{"formula": "cubic MgZrPtPd", "sg": "F4̄3m, no. 216", "case": "(1 1 0) facet, 9.2 Å film", "xc": "PET-OMAD-S (machine-learned potential)", "surface energy per unit area [J m-2]": 1.35}